Computed values

| formula | system | method | smallest W–F Wiberg bond index (WBI) | greatest Wiberg index W(W–F) | WBI(W–O_oxo) | WBI(W–OH) |
|---|---|---|---|---|---|---|
| [WOF4(OH)]- (solvent: water) | S = 0 state in an octahedral environment | ωB97M-V/SMD//B3LYP-D4 with no outer waters | 0.45 | 0.64 | 1.78 | 0.93 |